Simulation summary

## rhodium copper germanide Rh₂CuGe (P4/mmm, tetragonal)
r2SCAN results
electrons per atom (filled shells, Rh 4d): 8.5
band centre from the Fermi level (filled shells, Rh 4d): -2.78 eV
electrons per atom (filled shells, Cu 3d): 9.7
band centre from the Fermi level (filled shells, Cu 3d): -2.50 eV
electrons per atom (filled shells, Ge 4s): 1.3
band centre from the Fermi level (filled shells, Ge 4s): -10.01 eV

## Ti3Cr2Ga6 (Pmmn)
r2SCAN results
electrons per atom (filled shells, Ti 3d): 3.0
band centre from the Fermi level (filled shells, Ti 3d): -1.73 eV
electrons per atom (filled shells, Cr 3d): 5.0
band centre from the Fermi level (filled shells, Cr 3d): -2.22 eV
electrons per atom (filled shells, Ga 4s): 1.1
band centre from the Fermi level (filled shells, Ga 4s): -6.80 eV

## La₄Pd₁₂Sn intermetallic (Im-3m, cubic)
r2SCAN results
electrons per atom (filled shells, Sn 5s): 1.3
band centre from the Fermi level (filled shells, Sn 5s): -8.28 eV
electrons per atom (filled shells, Sn 5p): 2.8
band centre from the Fermi level (filled shells, Sn 5p): -3.08 eV

## Li₂CaGeO₄ (I-42m, tetragonal)
r2SCAN results
electrons per atom (filled shells, Ge 4s): 0.5
band centre from the valence band top (filled shells, Ge 4s): -5.99 eV
electrons per atom (filled shells, Ge 4p): 1.0
band centre from the valence band top (filled shells, Ge 4p): -3.28 eV
electrons per atom (filled shells, O 2p): 5.2
band centre from the valence band top (filled shells, O 2p): -1.58 eV

## Y2IrCu (Fm-3m)
r2SCAN results
electrons per atom (filled shells, Y 4d): 2.2
band centre from the Fermi level (filled shells, Y 4d): -2.50 eV
electrons per atom (filled shells, Ir 5d): 8.1
band centre from the Fermi level (filled shells, Ir 5d): -2.56 eV
electrons per atom (filled shells, Cu 3d): 9.7
band centre from the Fermi level (filled shells, Cu 3d): -3.14 eV

## Hf₂Ga intermetallic (I4/mcm, tetragonal)
r2SCAN results
electrons per atom (filled shells, Hf 5d): 3.0
band centre from the Fermi level (filled shells, Hf 5d): -1.24 eV
electrons per atom (filled shells, Ga 4s): 1.0
band centre from the Fermi level (filled shells, Ga 4s): -6.61 eV
electrons per atom (filled shells, Ga 4p): 2.5
band centre from the Fermi level (filled shells, Ga 4p): -2.43 eV

## Sc₄NiGa intermetallic (P2₁/m, monoclinic)
r2SCAN results
electrons per atom (filled shells, Sc 3d): 1.9
band centre from the Fermi level (filled shells, Sc 3d): -1.41 eV
electrons per atom (filled shells, Ni 3d): 8.8
band centre from the Fermi level (filled shells, Ni 3d): -2.13 eV
electrons per atom (filled shells, Ga 4s): 1.3
band centre from the Fermi level (filled shells, Ga 4s): -6.37 eV

## Ba₂Ag₃Ga₄Al intermetallic (P-4m2, tetragonal)
r2SCAN results
electrons per atom (filled shells, Ga 4p): 2.5
band centre from the Fermi level (filled shells, Ga 4p): -2.28 eV
electrons per atom (filled shells, Al 3p): 2.3
band centre from the Fermi level (filled shells, Al 3p): -3.13 eV

## Remeika phase Tb₃Co₄Sn₁₃
r2SCAN results
electrons per atom (filled shells, Sn 5p): 2.6
band centre from the Fermi level (filled shells, Sn 5p): -3.44 eV

## BiRhO3 (R3c)
r2SCAN results
electrons per atom (filled shells, Bi 6s): 1.8
band centre from the valence band top (filled shells, Bi 6s): -9.37 eV
electrons per atom (filled shells, Bi 6p): 1.3
band centre from the valence band top (filled shells, Bi 6p): -4.78 eV
electrons per atom (filled shells, Rh 4d): 7.3
band centre from the valence band top (filled shells, Rh 4d): -2.59 eV

## C11H11Br2N2Sb (P21/m)
r²SCAN+rVV10 results
electrons per atom (filled shells, N 2p): 3.4
band centre from the valence band top (filled shells, N 2p): -5.20 eV
electrons per atom (filled shells, H 1s): 0.7
band centre from the valence band top (filled shells, H 1s): -5.83 eV
electrons per atom (filled shells, C 2p): 2.8
band centre from the valence band top (filled shells, C 2p): -5.22 eV

## Rb3Cd2Br7 (I4/mmm)
r²SCAN+rVV10 results
electrons per atom (filled shells, Rb 4p): 6.0
band centre from the valence band top (filled shells, Rb 4p): -9.34 eV
electrons per atom (filled shells, Cd 4d): 10
band centre from the valence band top (filled shells, Cd 4d): -7.20 eV
electrons per atom (filled shells, Br 4p): 5.7
band centre from the valence band top (filled shells, Br 4p): -1.16 eV

## Rb₃TaPoSe₃ (R3m, rhombohedral)
r²SCAN+rVV10 results
electrons per atom (filled shells, Rb 4p): 6.0
band centre from the valence band top (filled shells, Rb 4p): -10.53 eV
electrons per atom (filled shells, Ta 5d): 3.7
electrons per atom (filled shells, Po 6p): 4.9
band centre from the valence band top (filled shells, Po 6p): -0.81 eV
electrons per atom (filled shells, Se 4p): 4.8

## C₁₄H₁₈Br₂N₂Pd (P-1, triclinic)
r²SCAN+rVV10 results
electrons per atom (filled shells, C 2p): 2.8
band centre from the valence band top (filled shells, C 2p): -4.99 eV
electrons per atom (filled shells, Br 4p): 5.5
band centre from the valence band top (filled shells, Br 4p): -1.36 eV

## La3Ni2Sn7 (Cmmm)
r2SCAN results
electrons per atom (filled shells, Sn 5s): 1.4
band centre from the Fermi level (filled shells, Sn 5s): -7.45 eV
electrons per atom (filled shells, Sn 5p): 2.6
band centre from the Fermi level (filled shells, Sn 5p): -2.80 eV

## Sc4CoZn (F-43m)
r2SCAN results
electrons per atom (filled shells, Sc 3d): 2.0
band centre from the Fermi level (filled shells, Sc 3d): -1.29 eV
electrons per atom (filled shells, Co 3d): 8.0
band centre from the Fermi level (filled shells, Co 3d): -1.70 eV
electrons per atom (filled shells, Zn 3d): 9.9
band centre from the Fermi level (filled shells, Zn 3d): -7.12 eV

## MnFe5Al4 (Pmm2)
r2SCAN results
electrons per atom (filled shells, Mn 3d): 5.7
band centre from the Fermi level (filled shells, Mn 3d): -2.75 eV
electrons per atom (filled shells, Fe 3d): 6.8
band centre from the Fermi level (filled shells, Fe 3d): -2.72 eV
electrons per atom (filled shells, Al 3p): 2.5
band centre from the Fermi level (filled shells, Al 3p): -4.12 eV

## zirconium aluminum nitride Zr₄AlN₂ (Cmcm, orthorhombic)
r2SCAN results
electrons per atom (filled shells, Zr 4d): 2.8
band centre from the Fermi level (filled shells, Zr 4d): -2.58 eV
electrons per atom (filled shells, Al 3p): 2.4
band centre from the Fermi level (filled shells, Al 3p): -2.29 eV
electrons per atom (filled shells, N 2p): 4.1
band centre from the Fermi level (filled shells, N 2p): -4.87 eV

## radium zirconium oxide RaZrO₃ (Pm-3m, cubic)
r2SCAN results
electrons per atom (filled shells, Zr 4d): 1.8
band centre from the valence band top (filled shells, Zr 4d): -2.55 eV
electrons per atom (filled shells, O 2p): 5.1
band centre from the valence band top (filled shells, O 2p): -1.55 eV

## SrMg₈Al₄ intermetallic (I4/mmm, tetragonal)
r2SCAN results
electrons per atom (filled shells, Al 3p): 3.3
band centre from the Fermi level (filled shells, Al 3p): -2.85 eV

## Y₂RhAuAl₄ intermetallic (Amm2, orthorhombic)
r2SCAN results
electrons per atom (filled shells, Y 4d): 2.1
band centre from the Fermi level (filled shells, Y 4d): -2.30 eV
electrons per atom (filled shells, Rh 4d): 8.5
band centre from the Fermi level (filled shells, Rh 4d): -2.73 eV
electrons per atom (filled shells, Au 5d): 9.5
band centre from the Fermi level (filled shells, Au 5d): -5.95 eV

## Pu₃BrCl₇ (P3m1, trigonal)
r²SCAN+rVV10 results
electrons per atom (filled shells, Pu 6d): 1.5
electrons per atom (filled shells, Pu 5f): 5.5
band centre from the Fermi level (filled shells, Pu 5f): -1.09 eV
electrons per atom (filled shells, Br 4p): 5.2
band centre from the Fermi level (filled shells, Br 4p): -4.97 eV
electrons per atom (filled shells, Cl 3p): 5.3

## Sc₂NTe (R-3m, rhombohedral)
r2SCAN results
electrons per atom (filled shells, Sc 3d): 1.7
band centre from the Fermi level (filled shells, Sc 3d): -2.83 eV
electrons per atom (filled shells, N 2p): 4.3
band centre from the Fermi level (filled shells, N 2p): -4.07 eV
electrons per atom (filled shells, Te 5s): 1.7
band centre from the Fermi level (filled shells, Te 5s): -12.23 eV

## Y4Pd3Al (Pmm2)
r2SCAN results
electrons per atom (filled shells, Y 4d): 1.9
band centre from the Fermi level (filled shells, Y 4d): -2.07 eV
electrons per atom (filled shells, Pd 4d): 9.3
band centre from the Fermi level (filled shells, Pd 4d): -3.46 eV
electrons per atom (filled shells, Al 3p): 2.4
band centre from the Fermi level (filled shells, Al 3p): -1.90 eV

## CuSc₂B₄O₁₀ (P2₁/c, monoclinic)
r²SCAN+U results
electrons per atom (filled shells, Cu 3d): 9.2
band centre from the valence band top (filled shells, Cu 3d): -3.27 eV
electrons per atom (filled shells, Sc 3d): 1.1
band centre from the valence band top (filled shells, Sc 3d): -3.18 eV
electrons per atom (filled shells, B 2p): 1.0
band centre from the valence band top (filled shells, B 2p): -5.87 eV

## potassium cerium yttrium sulfide K₃CeY₂S₆ (C2/m, monoclinic)
r²SCAN+rVV10 results
electrons per atom (filled shells, S 3p): 4.9
band centre from the valence band top (filled shells, S 3p): -3.25 eV

## zinc arsenide ZnAs (Imm2, orthorhombic)
r2SCAN results
electrons per atom (filled shells, Zn 3d): 10
band centre from the Fermi level (filled shells, Zn 3d): -7.15 eV
electrons per atom (filled shells, As 4s): 1.8
band centre from the Fermi level (filled shells, As 4s): -10.76 eV
electrons per atom (filled shells, As 4p): 4.1
band centre from the Fermi level (filled shells, As 4p): -2.78 eV

## Sr₂YCu₂CrO₈ (P4/mmm, tetragonal)
r²SCAN+U results
electrons per atom (filled shells, Y 4d): 1.2
band centre from the valence band top (filled shells, Y 4d): -3.32 eV
electrons per atom (filled shells, Cu 3d): 9.2
band centre from the valence band top (filled shells, Cu 3d): -3.72 eV
electrons per atom (filled shells, Cr 3d): 3.9
band centre from the valence band top (filled shells, Cr 3d): -4.59 eV

## rubidium platinum oxide Rb₂PtO₂ (I4/mmm, tetragonal)
r2SCAN results
electrons per atom (filled shells, Rb 4p): 6.0
band centre from the valence band top (filled shells, Rb 4p): -10.39 eV
electrons per atom (filled shells, Pt 5d): 8.2
band centre from the valence band top (filled shells, Pt 5d): -2.43 eV
electrons per atom (filled shells, O 2p): 5.0
band centre from the valence band top (filled shells, O 2p): -2.92 eV

## CoPdPt14 (Amm2)
r2SCAN results
electrons per atom (filled shells, Co 3d): 7.5
band centre from the Fermi level (filled shells, Co 3d): -2.94 eV
electrons per atom (filled shells, Pd 4d): 9.3
band centre from the Fermi level (filled shells, Pd 4d): -2.92 eV
electrons per atom (filled shells, Pt 5d): 8.9
band centre from the Fermi level (filled shells, Pt 5d): -3.41 eV

## TiNi5Ga2 (I4/mmm)
r2SCAN results
electrons per atom (filled shells, Ti 3d): 2.9
band centre from the Fermi level (filled shells, Ti 3d): -2.75 eV
electrons per atom (filled shells, Ni 3d): 8.9
band centre from the Fermi level (filled shells, Ni 3d): -2.24 eV
electrons per atom (filled shells, Ga 4s): 1.1
band centre from the Fermi level (filled shells, Ga 4s): -7.93 eV

## Fe₄Co₂GeSi (P-4m2, tetragonal)
r2SCAN results
electrons per atom (filled shells, Ge 4p): 3.3
band centre from the Fermi level (filled shells, Ge 4p): -4.80 eV
electrons per atom (filled shells, Si 3p): 3.2
band centre from the Fermi level (filled shells, Si 3p): -4.76 eV